In2Ti2O7 [C2/m, no. 12], (001) plane strained biaxially by -1%
functional: HSE
remark: without LO-TO splitting
maximum zone-center phonon frequency (no LO-TO splitting): 904 cm^-1

In2BNAs2 [Cm, no. 8], constrained to the In2BNP2 lattice
functional: r²SCAN
remark: without LO-TO splitting
maximum zone-center phonon frequency (no LO-TO splitting): 1005 cm^-1

SrSnS2 [P4/mmm, no. 123]
functional: GGA-PBEsol
remark: without LO-TO splitting
maximum zone-center phonon frequency (no LO-TO splitting): 239 cm^-1

Cd5S4Te [R3m, no. 160]
functional: GGA-PBEsol
remark: without LO-TO splitting
maximum zone-center phonon frequency (no LO-TO splitting): 291 cm^-1

In2Si2S3O3 [P1], +2% uniaxial strain along [001]
functional: r²SCAN
remark: without LO-TO splitting
maximum zone-center phonon frequency (no LO-TO splitting): 871 cm^-1

ScZnAsO [P4/nmm, no. 129]
functional: r²SCAN
remark: without LO-TO splitting
maximum zone-center phonon frequency (no LO-TO splitting): 523 cm^-1

K2BaSrI6 [R3, no. 146], (0001) plane strained biaxially by -0.5%
functional: GGA-PBEsol
remark: without LO-TO splitting
maximum zone-center phonon frequency (no LO-TO splitting): 120 cm^-1

Y3Co2Ga [P4/mmm, no. 123]
functional: SevenNet-l3i5 (machine-learned potential)
remark: without LO-TO splitting
maximum zone-center phonon frequency (no LO-TO splitting): 189 cm^-1